LaAgIn [Imm2]
functional: r2SCAN meta-GGA
reflectance (450 nm): 46 %
reflectance (550 nm): 57 %
reflectance (633 nm): 57 %
reflectance (650 nm): 57 %

intermetallic BaAu₂ZnSn [I4̄m2]
functional: r2SCAN meta-GGA
reflectance (450 nm): 65 %
reflectance (550 nm): 60 %
reflectance (633 nm): 65 %
reflectance (650 nm): 66 %

Rh4PdPt2 [R-3m]
functional: r2SCAN meta-GGA
reflectance (450 nm): 76 %
reflectance (550 nm): 80 %
reflectance (633 nm): 82 %
reflectance (650 nm): 82 %

intermetallic Ga₅Al₄ [I4/mmm]
functional: r2SCAN meta-GGA
reflectance (450 nm): 94 %
reflectance (550 nm): 93 %
reflectance (633 nm): 93 %
reflectance (650 nm): 93 %

intermetallic La₃ScAl₈ [R3m]
functional: r2SCAN meta-GGA
reflectance (450 nm): 60 %
reflectance (550 nm): 62 %
reflectance (633 nm): 60 %
reflectance (650 nm): 60 %

KSbO3-type Ir₃La₃O₁₁
functional: r2SCAN meta-GGA
reflectance (450 nm): 20 %
reflectance (550 nm): 18 %
reflectance (633 nm): 12 %
reflectance (650 nm): 11 %

alpha-CaGe₂
functional: r2SCAN meta-GGA
reflectance (450 nm): 50 %
reflectance (550 nm): 46 %
reflectance (633 nm): 45 %
reflectance (650 nm): 44 %

intermetallic Y₂Cu₆Ga [P3̄m1]
functional: r2SCAN meta-GGA
reflectance (450 nm): 53 %
reflectance (550 nm): 66 %
reflectance (633 nm): 73 %
reflectance (650 nm): 74 %

intermetallic TiNiAuAl [F4̄3m]
functional: r2SCAN meta-GGA
reflectance (450 nm): 51 %
reflectance (550 nm): 43 %
reflectance (633 nm): 43 %
reflectance (650 nm): 42 %

La3Ag2Zn3 [Cmcm]
functional: r2SCAN meta-GGA
reflectance (450 nm): 56 %
reflectance (550 nm): 62 %
reflectance (633 nm): 66 %
reflectance (650 nm): 66 %

iron gallium silicide (Fe₂GaSi) [Pm3̄m]
functional: r2SCAN meta-GGA
reflectance (450 nm): 41 %
reflectance (550 nm): 51 %
reflectance (633 nm): 52 %
reflectance (650 nm): 51 %

V₃TaC₂As₂ [P3m1]
functional: r2SCAN meta-GGA
reflectance (450 nm): 43 %
reflectance (550 nm): 52 %
reflectance (633 nm): 55 %
reflectance (650 nm): 55 %